Calculated properties

non-crystalline In-Zn oxide of metal composition In:Zn = 5:1, In atom (bonded to 6 O at 2.12 to 2.25 Å), melt-quench model no. 4, without defects by LAK on r2SCAN geometries (remark: such values missed their lab check, which had only other elements; a learned potential made the glass) => nuclear quadrupole interaction constant C_Q(¹¹⁵In) 149 MHz
amorphous In-Ga-Zn oxide (In:Ga:Zn = 2:1:2), In atom (bonded to 5 O; to 6 O without the defect; 3.90 Å from the defect) at an O vacancy holding one H (charge -1; as H on metal; the missing O was bonded to 1 In, 1 Ga and 1 Zn; nearest metals Ga at 1.8 Å, Zn at 1.9 Å, Zn at 2.5 Å, In at 2.7 Å and Ga at 3.6 Å) by HSE06 on r2SCAN geometries (remark: such values missed their lab check, which had only other elements; a learned potential made the glass; it may ionize in a larger cell; metals trap two of the electrons, and in HSE06 such forms are almost never as stable as charge +1) => nuclear quadrupole interaction constant C_Q(¹¹⁵In) -192 MHz